DFT results

Compound  Symmetry  System  Theory  Remark  Result
hafnium zirconate  Pc  Sc$_{Hf}$–Ti$_{Hf}$ center, polar orthorhombic phase, Hf and Zr in alternate (001) planes, charge 0, spin 1/2, about C1 symmetry, nucleus: Ti with 7 O at 1.86 to 2.34 Å, part of the defect, 2.16 Å from the atom with the most spin  r2SCAN on HSE06 geometries  not checked against measurements; a lower, rearranged state exists  quadrupole coupling eQVzz/h of ⁴⁷Ti 33.2 MHz
hafnium dioxide  Pca2$_1$  F$_{O}$–Ti$_{Hf}$ center, charge 0, spin 1/2, on the O site with 3 Hf at a mean 2.10 Å, about C1 symmetry, nucleus: Ti with 6 O at 2.04 to 2.39 Å and 1 F at 2.15 Å, part of the defect and with the most spin  r2SCAN on HSE06 geometries  not checked against measurements; the electron may be partly the host's own  quadrupole coupling eQVzz/h of ⁴⁷Ti 47.3 MHz
MgO  Fm-3m  Sc on Mg's site next to Ti on Mg's site, charge +1, spin 1, about C2v symmetry, nucleus: Ti with 6 O at 2.13 to 2.16 Å, part of the defect and with the most spin  HSE06 hybrid DFT  not checked against measurements  quadrupole coupling eQVzz/h of ⁴⁷Ti -34.0 MHz; field-gradient asymmetry η 0.49
rutile TiO2  P42/mnm  Ga on Ti's site next to interstitial H, charge -1, spin 1/2, about C1 symmetry, nucleus: Ti with 6 O at 1.95 to 2.04 Å, with the most spin  r2SCAN on HSE06 geometries  not checked against measurements  quadrupole coupling eQVzz/h of ⁴⁷Ti 7.02 MHz
4H-carborundum  P6$_3$mc  Ti$_{Si}$–F$_{i}$ center, 4H polytype, charge 0, spin 1/2, on the quasi-cubic site of Si, about Cs symmetry, nucleus: Ti with 1 F at 1.87 Å, 4 C at 1.99 to 2.20 Å and 3 Si at 2.53 to 2.58 Å, part of the defect and with the most spin  DD-PBE0 on HSE06 geometries  not checked against measurements; this charge is never the stable one  quadrupole coupling eQVzz/h of ⁴⁷Ti -21.3 MHz
bixbyite indium sesquioxide  Ia$\bar{3}$  Mg$_{In}$–Ti$_{In}$ center, charge +1, spin 1/2, on the In site with 6 O at a mean 2.18 Å and the In site with 6 O at a mean 2.19 Å, about C1 symmetry, nucleus: Ti with 6 O at 1.93 to 2.06 Å, part of the defect, 1.93 Å from the atom with the most spin  DD-PBE0 on HSE06 geometries  not checked against measurements; a lower, rearranged state exists  quadrupole coupling eQVzz/h of ⁴⁷Ti -16.4 MHz
2H-aluminium nitride  -  Mg$_{Al}$–Ti$_{Al}$ center, charge -1, spin 1/2, about Cs symmetry, nucleus: Ti with 4 N at 1.90 to 2.09 Å, part of the defect and with the most spin  r2SCAN on HSE06 geometries  not checked against measurements  quadrupole coupling eQVzz/h of ⁴⁷Ti 26.5 MHz